PBEsol gives Ag₂CdSiSe₂Te₂ [C2, no. 5] a transverse wave speed cT in a polycrystalline solid of 1.604 km/s and a θD from the mean sound velocity of 178.1 K.
PBEsol predicts that TiAgZnIn [P4mm, no. 99] has a B0 of 108 GPa.
MACE-MPA-0 (machine-learned potential) predicts that MgGeSb2O8 [C2/m] has a volume of 12.9 Å3/atom.
r2SCAN+D3(BJ)-ATM predicts that AgCdScSe₃ [Cm, no. 8] has an electron band mass of 0.30 mₑ.
LDA gives Ag₂ZnI₄ [I4̄, no. 82] (remark: without LO-TO splitting) a highest-frequency Γ mode without LO–TO splitting of 191 cm-1.
HSE06 gives W₂Nb₅ [R3̄m, no. 166] (using the Ta₂Nb₅ cell parameters) an electronic density of states near the Fermi level (within about 0.2 eV) of 0.951 states/eV per atom.
rev-vdW-DF2 gives Pt₂CuGa₂ [P3̄m1, no. 164] a volume of 16.1 Å3/atom.
PBEsol gives SrCa4O5 [C2/m] (+1.6% biaxial strain in the (001) plane) a lowest optical phonon frequency at Γ (imaginary shown as negative) of 126.0 cm-1, an average ε∞ of 3.857 and a mean long-wavelength refractive index of 1.964.
HSE06 predicts that PbSn [R-3m] has an electronic density of states near the Fermi level (within about 0.2 eV) of 0.123 states/eV per atom.
LDA predicts that RbTlO [R3m, no. 160] has a lowest optical phonon frequency at Γ (imaginary shown as negative) of 69.20 cm-1.
LDA predicts that AuZn₅ [P6̄2m, no. 189] (-1.5% equibiaxial strain in (0001), other strain components zero) has an electronic density of states near the Fermi level (within about 0.2 eV) of 0.183 states/eV per atom.
r2SCAN predicts that La₂RuPd [Fm3̄m, no. 225] has a theoretical density of 8.607 g/cm3, a mean nearest-neighbour distance of 3.121 Å, a unit-cell parameter a of 7.208 Å and an average distance from the La site to its 8 nearest neighbors of 3.121 Å.
MACE-MPA-0 (machine-learned potential) gives Sr₂TiRuO₆ [Fm3̄m, no. 225] a Hill shear modulus of 68.68 GPa, a Young's modulus E in the Hill approximation of 180.4 GPa, a maximum phonon frequency at Γ (simulation cell) of 714.1 cm-1, a Poisson's ratio from the Hill-averaged bulk and shear moduli of 0.313, a longitudinal sound velocity vl (polycrystalline) of 6.725 km/s and a transverse wave speed cT in a polycrystalline solid of 3.507 km/s.
r2SCAN+D3(BJ) predicts that GeSiC₂ [P6̄m2, no. 187] ([112̄0] axis strained uniaxially by +1%) has a volume of 15.1 Å3/atom.
SevenNet-l3i5 (machine-learned potential) gives RuNi [P3m1, no. 156] an E_f of 0.14 eV atom⁻¹.
SCAN gives ZrO2 [P42/nmc] (+1.5% shear strain between [100] and [001]) an E_strain of 0.247 meV per atom and a shear stress of 0.475 GPa.
rVV10 predicts that BeMgSn₂As₄ [I4̄2m, no. 121] (remark: without LO-TO splitting) has a highest-frequency Γ mode without LO–TO splitting of 465 cm-1.
LDA gives Hf3Ga5 [Pmmm] a volume of 16.7 Å3/atom.
MACE-MPA-0 (machine-learned potential) gives chalcopyrite MgGeAs₂ (pressurized to 1.5 GPa) a volume of 25.0 Å3/atom.
HSE06 gives Sr₃CuAg₂As₃ [R32, no. 155] (-1% (101̄0) biaxial strain) an electronic density of states near the Fermi level (within about 0.2 eV) of 0.052 states/eV per atom, an E_strain of 1.711 meV per atom and an average in-plane stress (σxx + σyy)/2 (tensile > 0) of -1.150 GPa.
rev-vdW-DF2 predicts that ZrS₂ [R3̄m, no. 166] (+3% equibiaxial strain in (0001), other strain components zero) has an E_strain of 18.45 meV per atom and an average in-plane stress (σxx + σyy)/2 (tensile > 0) of 4.163 GPa.
r2SCAN gives ZnRh₂Pt [I4/mmm, no. 139] a mean Fermi velocity ⟨vF⟩ of 1.992 10⁵ m/s, a ħω_p (directional average) of 2.894 eV, an ωp (basal plane) of 2.842 eV, a Drude ħω_p (c-axis component) of 2.996 eV, a mean ρ0 × λ over crystal directions of 17.37 10⁻¹⁶ Ω m² and a (ρλ)_ab of 16.93 10⁻¹⁶ Ω m².
SevenNet-0 (machine-learned potential) predicts that MgZn₄Se₂Te₃ [I4̄m2, no. 119] has a volume of 27.8 Å3/atom.
PBEsol predicts that ScInN₂ [R3m, no. 160] (-1.5% equibiaxial strain in (0001), other strain components zero) has a lowest optical phonon frequency at Γ (imaginary shown as negative) of 99.05 cm-1.
r2SCAN predicts that ScZnAlO4 [R3m] (remark: without LO-TO splitting) has a highest-frequency Γ mode without LO–TO splitting of 710 cm-1.
PBEsol predicts that Hf2ZrTiN4 [Cmmm] has a B0 of 283 GPa.
r2SCAN gives CdVPd₂ [P4/mmm, no. 123] (using the MgVPd₂ cell parameters) an electronic density of states near the Fermi level (within about 0.2 eV) of 0.737 states/eV per atom, a mean Fermi velocity ⟨vF⟩ of 3.923 10⁵ m/s, a ħω_p (directional average) of 5.232 eV, an ωp (basal plane) of 5.115 eV, a Drude ħω_p (c-axis component) of 5.458 eV and a mean ρ0 × λ over crystal directions of 8.896 10⁻¹⁶ Ω m².
PBEsol gives BaNiO3 [P63mc] (+1% biaxial strain in the (0001) plane) (remark: doubtful) an average ε∞ of 6.239 and a mean long-wavelength refractive index of 2.498.
LDA gives MgZnTe₂ [P4̄m2, no. 115] ([001] axis strained uniaxially by -2.4%) a volume of 29.4 Å3/atom.
HISS predicts that MnNiIrPt [Pmmm, no. 47] (using the VNiIrPt cell parameters) has an electronic density of states near the Fermi level (within about 0.2 eV) of 0.415 states/eV per atom, a spin polarization ratio near the Fermi energy of -29.66 % and a maximum local spin moment of 4.297 μB.
HSE06 gives InAl₃P₂As₂ [R3m, no. 160] (pressurized to 6 GPa) a calculated energy gap of 1.83 eV.
r2SCAN+D3(BJ) gives Li₂CdSnS₄ [I4̄2m, no. 121] (+3% (001) biaxial strain) a calculated energy gap of 2.15 eV. Experimentally, unstrained Li2CdSnS4 (orthorhombic, Pmn21) has a band gap of 3.26 eV.